[r²SCAN+rVV10] Cl-terminated Si0.5Ge0.5(100)-(2×1) (one Cl per dimer atom), surface Si atom (bonded to Cl and Si, and to 2 O of the adsorbate; 1.6 Å below the adsorbate-free surface's top heavy atom) beside reacted RuO4 (split into O2Ru (on Ge and Si), O (on Ge and Si) and O (on Si)), coverage 0.82 per nm² (remark: one random arrangement of the alloy; other products may be lower): bond length d(Si-Cl) = 2.01 angstrom, internuclear distance of the silicon-silicon bond = 2.28 angstrom, minimum substrate–adsorbate bond length d(Si–O) = 1.61 angstrom, maximum bond length r_max(Si–O_ads) = 1.69 angstrom